When the reaction [C4H9O3P]H* + HfCp(NMe2)3 → [C4H9O3P]Hf(C5H5)(NMe2)2* + HNMe2 (HfCp(NMe2)3 = (cyclopentadienyl)tris(dimethylamido)hafnium) at a full inhibitor layer of butylphosphonic acid (bound by BuPO3H2 + OH* → PC4H10O3* + H2O; 3.4 per nm²) on amorphous SiO2 with 4.1 OH per 100 Å² of surface (1.45 nm² cell, gas at 10 Pa) is calculated with transition-state theory on r2SCAN+rVV10 (remark: not checked against measurements; from a constrained structure, not a true saddle; one patch of a glass that a learned potential made; the slab has a lower form; the top may be a constrained point on the way into the layer; with estimated vibrations), the Arrhenius activation energy of the reaction from the adsorbed state (250 °C) is 0.43 eV, the log10 of the prefactor of the reaction from the adsorbed state in s⁻¹ (250 °C) is 10.2, the log10 of the rate constant of the reaction from the adsorbed state in s⁻¹ (250 °C) is 6.1, the log10 of the reverse rate constant in s⁻¹ (250 °C) is -2.6 and the log10 of the reaction probability per collision (250 °C) is -7.4.

We ran HSE06 on an interstitial O2 molecule in amorphous In-Ga-Zn oxide (In:Ga:Zn = 2:1:1) (at a site beside a void where it rests at charge 0 as a triplet O2 molecule, with O bonded to no metal, and O bonded to Zn at 2.49 Å) (remark: a learned potential made the glass; not checked against measurements, and a related check on crystals missed; one site in one model) and found that its transition level below conduction band (0/-1) is 0.41 eV.

When an O atom (bonded to 2 Ga and 1 Zn; 3.90 Å from the defect) at an O vacancy (charge +2; the missing O was bonded to 3 Ga and 1 Zn; nearest metals Ga at 2.1 Å, Ga at 2.3 Å, Ga at 2.8 Å, Zn at 2.9 Å and Ga at 3.1 Å) in a-Ga-Zn-O (cation ratio Ga:Zn = 5:1) is calculated with r²SCAN (remark: such values missed their lab check; a learned potential made the glass; includes a lasting rearrangement of the glass), the quadrupole coupling C_Q of ¹⁷O is 5.06 MHz and the field-gradient asymmetry η is 0.65.

When a Mg-on-In substitution (Mg_{In}) in bixbyite indium oxide [Ia-3, No. 206] (C2-symmetric In site, charge -1, no free-carrier scattering, 1e20 defects/cm³) is calculated with r2SCAN + T-matrix and Boltzmann transport (remark: this method missed its lab check on dopants that give free carriers; the defect's scattering is probably a little low), the lattice thermal conductivity at 300 K (with only the defect's force-constant change) is 12.9 W/(m K).

When the aqueous cleavage of the Ge-Si bond of Ge(GeH3)(SiH3)(OH)-SiH3 (a cluster model of SiGe) by HF2⁻ (3 further explicit waters, etchant at 1 mol/L, direct path with no adduct) is calculated with LC-ωPBE-D3(BJ)/SMD//B3LYP-D4 (remark: this method missed its lab check; rough, as its top isn't a saddle; ωB97M-V's barriers for Ge and SiGe are far above those from measured etch rates), the Gibbs energy barrier at 25 °C (largest rise from the reactants or any minimum reached first) is 163.2 kJ/mol and the log10 of the Eyring rate per bond in s⁻¹ (25 °C, 1 mol/L of etchant) is -15.8.

When XeF2 adsorbed on hydroxylated monoclinic ZrO2(-111), with 4.5 bridging OH per nm² (coverage 0.75 per nm², intact) is calculated with HSE06-D3//r2SCAN+rVV10 (remark: not checked against measurements; at best metastable, as a reacted form is lower in r2SCAN+rVV10), the adsorption energy (negative if bound) is -0.79 eV.

When a H interstitial defect (H_{i}) in tungsten [Pm-3n, No. 223] (under 1 bar of H2, if no compound forms) is calculated with r2SCAN+rVV10 on rescaled r2SCAN geometries, the log10 of the solubility in H atoms per host atom (100 °C) is -10.5, the log10 of the solubility in H atoms per host atom (400 °C) is -7.3 and the log10 of the solubility in H atoms per host atom (800 °C) is -5.7.

We ran r2SCAN+rVV10 on the etch step (*Si)SiCl3 + HCl(g) → *SiH + SiCl4(g) (HCl breaking the last Si-Si back bond; once the site has reacted with 2 HCl) on Si(111) with one Cl on each top Si atom (1.15 nm² cell) (remark: not checked against measurements; includes the strain of a crowded layer) and found that its adsorption energy before reaction (negative if bound) is -0.16 eV and its reaction energy (from the separated reactants to the separated products) is -2.83 eV.

We ran B2GP-PLYP-D3(BJ)//ωB97X-D3(BJ) on the gas-phase dissociation ZnEt(NMe2) → Zn(NMe2) + C2H5 (remark: not checked against measurements) and found that its bond dissociation energy at 0 K is 2.91 eV.

We ran r2SCAN + harmonic transition-state theory on an O vacancy near the interface of the (001) face of monoclinic HfO2 on amorphous SiO2 (0.2 Å into the monoclinic HfO2 from interface 1, total charge +1, reaction: H in the O vacancy → the vacancy + H on a nearby anion) (remark: one path at one site in one model; a route with other bond changes is lower; only H's modes are counted; no tunnelling; not checked against measurements) and found that its kinetic isotope effect on the forward rate, hydrogen over deuterium (at 125 °C) is 2.1, its kinetic isotope effect on the forward rate, hydrogen over deuterium (at 400 °C) is 1.7, its kinetic isotope effect on the reverse rate, hydrogen over deuterium (at 125 °C) is 4.1 and its kinetic isotope effect on the reverse rate, hydrogen over deuterium (at 400 °C) is 2.5.

We ran ωB97M-V//ωB97X-D3(BJ) on the gas-phase dissociation SbH2Me⁺ → SbHMe⁺ + H (remark: not checked against measurements) and found that its dissociation energy at 0 K is 2.10 eV.

We ran HSE06-D3(BJ)//r2SCAN+rVV10 on the reaction H* + H* → H2(g) (recombinative desorption) at facing atoms of two dimer rows (Si-H and Ge-H) on otherwise unpassivated Si(001)-(2×1) (2.36 nm² cell) (remark: not checked against measurements; a bare dimer is flat rather than buckled in some state; a state with two lone dangling bonds may have a lower, spin-polarized form; includes a rearrangement after desorption; its electronic state is in doubt) and found that its desorption energy of the gaseous product is -0.45 eV.

We ran PBEsol (partly with r2SCAN force constants) + T-matrix and Boltzmann transport on a Ti-on-Si substitution (Ti_{Si}) in 4H-silicon carbide (4H polytype, quasi-cubic (k) Si site, neutral, 1e20 defects/cm³, 300 K, relaxation-time approximation) (remark: the same calculation in r2SCAN missed its lab check; from a small supercell, whose images affect the defect strongly) and found that its phonon frequency (below which 50% of the heat is carried) is 3.3 THz and its phonon mean free path (below which 50% of the heat is carried) is 970 nm.

When a regular Si-Si bond near the interface of nitrided SiO2 on Si(001) (1.2 Å into the Si from interface 1, total charge 0, reaction: Si-Si + HCl → Si-Cl + H-Si) is calculated with HISS (remark: one path at one site in one model; not checked against measurements), the energy of the initial state relative to the neutral site alone and HCl in the gas is 0.01 eV and the energy of the final state relative to the neutral site alone and HCl in the gas is -0.02 eV.

When an O atom (bonded to 1 In and 3 Zn at 1.98 to 2.09 Å) in amorphous 1:3:6 indium-gallium-zinc oxide (defect-free, quenched sample 1) is calculated with r2SCAN with semicore states (remark: such values missed their lab check; a learned potential made the glass; the sign means little, as η is near 1), the quadrupole coupling C_Q of ¹⁷O is 1.87 MHz.

When one Cl atom on free-standing graphene with a six-atom hole (one ring) whose 6 rim atoms each carry one H is calculated with rev-vdW-DF2 on r2SCAN+rVV10 geometries (remark: barely checked against measurements), the binding energy (at its deepest site, against the free atom, positive if bound) is 1.73 eV and the energy relative to ½ Cl2 (at its deepest site) is -0.31 eV.